MoIr₄Cu₃Al₄ [C2], (100) surface plane, 12.2 Å film
functional: DFT-HSE06
remark: doubtful: it includes the strain energy of another functional's geometry
surface energy: 2.22 J/m²

V₄CrRh [P2/m]
functional: DFT-PBEsol
computed band gap: 0.00 eV

Ba₃Cu₂Si₄ [C2/m], (001) surface plane, 8.7 Å film
functional: WC
work function: 3.01 eV

Hf3Te2Se4 [Pm]
functional: r2SCAN+D3(BJ)
mean distance from Se to its 3 nearest neighbours: 2.666 Å
mean distance from Te to its 3 nearest neighbours: 2.871 Å

Ca₂FeReO₆ [P2₁/c], (010) surface plane, 11.1 Å film
functional: DFT (LDA)
remark: doubtful
electron affinity: 4.35 eV

TaRu₂Ge, thin (100)-oriented layer, about 8 Å thick (on the ordered crystal's own axes), with Cu for the outermost Ru
functional: DFT (LDA)
density of states within about 0.2 eV of the Fermi level: 0.679 states/eV per atom

Hf₄CuZn [P4/mcc]
functional: DFT-PBEsol
density of states within about 0.4 eV of the Fermi level: 1.123 states/eV per atom

Li2SnF6 [P42/mnm], neutral H interstitial, 36-atom cell, from the pure elements
functional: SevenNet-l3i5 (machine-learned potential)
remark: doubtful
defect formation energy: 0.80 eV

CsBi₂F₇ [Cmmm], (100) surface plane, 14.5 Å film
functional: DFT-HSE06
ionization potential: 7.30 eV

Bi₂Sb₂STe₅, neutral Bi vacancy (next to 2 S and 4 Te) in a sheet, 20-atom cell, from the pure elements
functional: DFT-r2SCAN
remark: doubtful: the cell, or its vacuum, may be too small for this result
defect formation energy: 1.72 eV

Ba₄PtAg₂ [P1̄]
functional: DFT-r2SCAN
density of states within about 0.4 eV of the Fermi level: 0.601 states/eV per atom

TiPt8 [I4/mmm], Ge substituting for Pt (next to 11 Pt and 1 Ti), 6.25% Ge
functional: DFT-r2SCAN
lattice constant a: 8.406 Å
lattice constant c: 3.865 Å
mean distance from the doped site to its 12 nearest neighbours: 2.781 Å
change in volume per atom: 0.106 %

Sc3TiNiPd3 [C2/c]
functional: PET-OMat-S (machine-learned potential)
shear modulus (Hill average): 32.33 GPa
Young's modulus (Hill average): 88.66 GPa
highest zone-centre vibration of the computed cell: 275.8 cm⁻¹
energy of mixing from Sc3TiPd4 and Sc3TiNi4 in the I4/mmm structure: 11.04 meV/atom
Poisson's ratio (Hill average): 0.371
longitudinal speed of sound in a polycrystal: 4.825 km/s

Rb₄Zn₂PbSn [Amm2]
functional: vdW-DF-cx
hole mass (harmonic mean over directions): 1.091 m_e

MnFeB3 [Cmcm]
functional: r2SCAN+rVV10
density of states within about 0.2 eV of the Fermi level: 0.424 states/eV per atom
spin polarisation near the Fermi level: -31.03 %
largest spin moment on one atom: 2.204 μB

ScHfAg [Pnma], (001) surface plane, 6.0 Å film
functional: DFT-HSE06
computed band gap: 0.00 eV